{"formula": "NaCl-type ScS", "xc": "AM05", "DOS within ~0.4 eV of E_F [states/eV per atom]": 0.558}
{"formula": "BaBF5", "sg": "Pmn21", "xc": "HSE06 hybrid DFT", "formation energy from the elements [eV per atom]": -3.55}
{"formula": "CaMg4Pd2", "sg": "P42/mnm", "case": "(001) surface, 4.4 Å film", "xc": "r2SCAN+rVV10", "surface energy [J/m^2]": 1.03}
{"formula": "CaLaPt4Sn2", "sg": "P-6m2", "case": "Sb substituting for Sn, 1 in 8", "xc": "r2SCAN+D3(BJ)-ATM", "ΔE_sub [eV]": 0.07}
{"formula": "AgCu5", "sg": "Cmmm", "case": "(010) surface, 10.9 Å film", "xc": "BEEF-vdW", "work function Φ [eV]": 4.71}
{"formula": "KTaO3", "sg": "C2/m", "case": "neutral Li interstitial, 30-atom cell, from the pure elements", "xc": "HSE06 hybrid DFT", "defect formation energy [eV]": 0.56}
{"formula": "SrZrN2", "sg": "R-3m", "case": "neutral Zr-on-Sr antisite defect, 52-atom cell, from the pure elements", "xc": "r2SCAN+rVV10", "remark": "doubtful: it includes the strain energy of another functional's geometry", "defect formation energy [eV]": -1.05}
{"formula": "Hf3Ir2CuAl3", "sg": "P-62m", "case": "(10-10) surface, 12.4 Å film", "xc": "v2-sregTM", "remark": "doubtful", "DOS within ~0.2 eV of E_F [states/eV per atom]": 0.568}
{"formula": "HfCoGe", "sg": "P4/nmm", "case": "neutral Co vacancy, 24-atom cell", "xc": "r2SCAN-L", "DOS within ~0.4 eV of E_F [states/eV per atom]": 0.655}
{"formula": "BaSrCu2Si2", "sg": "P-3m1", "case": "(11-20) surface, 8.2 Å film", "xc": "r2SCAN meta-GGA", "work function Φ [eV]": 3.12}
{"formula": "InSb3S6", "sg": "P21/m", "case": "atomically thin sheet, 1 layer", "xc": "rVV10", "formation energy from the elements [eV per atom]": -0.32}
{"formula": "Cd6SnO8", "sg": "Fm-3m", "case": "neutral Sn interstitial, 30-atom cell", "xc": "HSE06 hybrid DFT", "computed widest band gap in the vicinity of the Fermi level [eV]": 1.077, "computed energy gap between occupied and unoccupied states [eV]": 0.000}
{"formula": "Bi2Sb4SeTe8", "case": "neutral Se-on-Sb antisite defect (site 3 of 4) in a sheet, 30-atom cell", "xc": "r2SCAN meta-GGA", "remark": "doubtful", "work function Φ [eV]": 5.06}
{"formula": "FePd3", "sg": "I4/mmm", "case": "neutral Pd vacancy (site 1 of 2), 32-atom cell, Fe-rich", "xc": "DFT (PBEsol)", "defect formation energy [eV]": 1.43}
{"formula": "BaZnO2", "sg": "Pna21", "case": "(100) surface, 12.6 Å film", "xc": "DFT (PBEsol)", "computed band gap [eV]": 1.81}
{"formula": "ScNbB3", "sg": "Cmcm", "case": "(001) surface, 10.9 Å film", "xc": "r2SCAN meta-GGA", "nearest-neighbor distance averaged over all atoms [Å]": 2.039, "separation of the film's two opposite outermost atomic planes [Å]": 9.727, "shortest interatomic distance [Å]": 1.723}